Simulation summary

* cubic Fr2AgGaF6 (Fm-3m, #225): PET-MAD-S 1.6 (machine-learned potential) volume per atom 18 Å^3/atom
* rhombohedral BaCaPI (R3m, #160): ωB97X volume per atom 36 Å^3/atom
* trigonal HgCd5Se2Te4 (P3m1, #156): r²SCAN+D4 volume per atom 33 Å^3/atom
* Sc3AlO (Pm-3m): DFT-LDA volume per atom 16 Å^3/atom
* CsMgSb (P4/nmm): PET-OMAD-S (machine-learned potential) volume per atom 35 Å^3/atom
* tetragonal SrRu2SiP (I4mm, #107): r²SCAN volume per atom 18 Å^3/atom
* orthorhombic RhIn2 (Cmc2_1, #36), +3% strain applied along the [001] axis: r²SCAN volume per atom 22 Å^3/atom
* CoIr3Sb4Se4 (R3): r²SCAN volume per atom 20 Å^3/atom
* Sr2Pt3Sn (R-3m): r²SCAN+D3(BJ)-ATM+SOC volume per atom 21 Å^3/atom
* rhombohedral MgZn2In2O6 (R3m, #160), under biaxial strain of +1% in the (11-20) plane: MACE-MPA-0 (machine-learned potential) volume per atom 13 Å^3/atom
* La3SbAs2 (Immm): GGA-PBEsol volume per atom 30 Å^3/atom
* D019 Ti3In (P6_3/mmc, #194): r²SCAN volume per atom 18 Å^3/atom
* rhombohedral LuRhF6 (R-3, #148): rev-vdW-DF2 volume per atom 14 Å^3/atom
* 1T-HfSe2 (P-3m1), +1% uniaxial strain along [0001]: rev-vdW-DF2 volume per atom 25 Å^3/atom
* tetragonal Zr4CdGa (I422, #97), +1% strain applied along the [110] axis: r²SCAN+SOC volume per atom 21 Å^3/atom
* cubic Sc2AlTl (Fm-3m, #225): GGA-PBEsol volume per atom 21 Å^3/atom